When sodium aluminum phosphide (Na3AlP2) [Ibam] is calculated with ensemble Monte Carlo (on r2SCAN's valleys corrected by HSE06) (remark: with couplings borrowed from higher states), the electron vd (100 kV/cm) is 0.54 10⁷ cm/s.